When Ge4Pt7 (Imm2, no. 44) is calculated with PBEsol, the density of states within about 0.4 eV of the Fermi level is 0.345 states/eV per atom.
When MnS6Y2Zr (R3, no. 146) is calculated with LDA, the electron effective mass is 1.31 m_e.
We ran HSE06 on GeIrV (P-42m, no. 111) (remark: doubtful) and found that its calculated band gap is 0.52 eV.
We ran PBEsol on CoNiPtSi3 (Pmm2, no. 25) (uniaxially strained by -3.6% along [100]) and found that its density of states within about 0.2 eV of the Fermi level is 0.554 states/eV per atom, its energy relative to the unstrained cell is 2.098 meV/atom and its uniaxial stress, positive in tension is -0.879 GPa.
We ran PET-OMat-S (machine-learned potential) on O4SiTi (Pmmm, no. 47) (-3% (001) biaxial strain) and found that its volume is 9.0 Å³/atom.
We ran WC on CuPt (P2_13, no. 198) and found that its volume is 13.6 Å³/atom.
When PtSSe3Sn (Pm, no. 6) is calculated with rVV10, the bulk modulus is 44 GPa.
We ran PBEsol on C2Hf3S2Zr (P-6m2, no. 187) (ordered P-6m2 structure with 15% unlike-atom pairs) and found that its formation energy is -1.47 eV/atom.
We ran r2SCAN+D3(BJ) on W3MoS8 (Imm2) (at 4 GPa) and found that its volume is 16.9 Å³/atom.
When As5Ga (Cc, no. 9) (P = 6 GPa) is calculated with rev-vdW-DF2, the density of states within about 0.4 eV of the Fermi level is 0.317 states/eV per atom.
When GaIn3Se4 (P3m1, no. 156) is calculated with r2SCAN+D3(BJ), the formation energy is -0.65 eV/atom.
We ran r2SCAN+D3(BJ) on Pd5SnTe2 (I4/mmm, no. 139) (-1% (001) biaxial strain) and found that its density of states within about 0.2 eV of the Fermi level is 0.318 states/eV per atom, its energy relative to the unstrained cell is 1.637 meV/atom and its mean in-plane stress, positive in tension is -1.500 GPa.